Computed values

Formula & Symmetry & System & Functional & Excess of the least direct gap over the band gap in PBE-1/2 on F 2p [eV] \\
\hline
RbBF₄ & I4₁/amd, tetragonal & shells: F 2p & PBE-1/2 on F 2p & 0.02 \\